Simulation summary

An In atom (bonded to 5 O; 3.16 Å from the defect) at an O vacancy holding one H (charge +1; as H on metal; the missing O was bonded to 1 In and 2 Ga; nearest metals Ga at 1.5 Å, Ga at 2.0 Å, In at 2.5 Å, In at 3.2 Å and Ga at 3.6 Å) in amorphous InGaZnO4 generated with a cooling rate of 3 K/ps was studied in HSE06 on r2SCAN geometries (remark: such values missed their lab check, which had only other elements; a learned potential made the glass; includes a lasting rearrangement of the glass), where its QCC C_Q for In-115 equals -155 MHz.
the elementary step CHCHCHCHC* + O* → CCHCHCHC* + OH* on Ru(10-15) was studied in RPBE//rev-vdW-DF2, where its activation energy relative to the separately adsorbed reactants equals 1.51 eV.
Within ωB97X-D3(BJ), the gas-phase protolysis WH2Cp2 + HCOOH → WH(HCOO)Cp2 + H2 is found to have a r(W–H) of the reacting bond in the first reactant of 1.70 angstrom, a Mayer bond order of the reacting W-H bond in the first reactant of 0.90, a net charge on the W atom in reactant 1 by Hirshfeld partitioning of 0.17 e, a length of the reacting H–O bond in the second reactant of 0.97 angstrom and a BO_Mayer(H–O) of the reacting bond in reactant 2 of 0.95.
Within r2SCAN+rVV10, a free-standing (-101) film of 8 cation layers cut from monoclinic (P21/c) HfO2 (at -1.5% biaxial strain, bare) (remark: not checked against measurements; the k-mesh can miss a band edge) is found to have a mean electron affinity χ of the two faces, referenced to the bulk conduction band minimum of 2.46 eV.
Within DLPNO-CCSD(T)/CBS//B3LYP-D4 plus ωB97M-V/SMD solvation, the aqueous cleavage of the Si-O bond of SiF3-OSiH3 (a cluster model of SiO2) by OH⁻ (3 further explicit waters, etchant at 1 mol/L, associative path) (remark: this method missed its lab check) is found to have a Gibbs free energy barrier at 25 °C (largest rise from the reactants or any preceding minimum) of 78.1 kJ/mol and a log10(k_Eyring/s⁻¹) per bond at 25 °C with 1 mol/L etchant of -0.9.
wurtzite-type Ga0.75Sc0.25N containing O at 6.25% of anion sites and charge-balancing cation vacancies at 2.08% of cation sites (zero stress, one Ga35Sc12N45O3 SQS supercell, coherent switching path through the planar layered-hexagonal structure) was studied in GGA-PBEsol (remark: the same calculation in r2SCAN+rVV10 missed its lab check; real films switch at far lower fields), where its forward intrinsic coercive field (maximum-slope estimate from the switching path) equals 22.1 MV/cm and its intrinsic switching field from the maximum slope of the energy path, backward equals 21.8 MV/cm.
Within r2SCAN+rVV10//rev-vdW-DF2, CH3CHCH* → CH2CHCH* + H* on the Si-terminated tetragonal WSi2(112) surface (remark: the same calculation in rev-vdW-DF2 missed its lab check) is found to have a barrier height from the adsorbed reactant to the transition state of 0.66 eV.
an adlayer of CH3C on Si/Ti-terminated Ti5Si3(0001) (1.44 nm² cell) was studied in optB88-vdW//rev-vdW-DF2 (remark: not checked against measurements; at best metastable in rev-vdW-DF2; a forced packing, past saturation; its magnetic state may differ from rev-vdW-DF2's; the program warned about an electronic state), where its E_f per adsorbate at 9.7 nm⁻² (average, referenced to CH4(g) and H2(g)) equals 1.99 eV.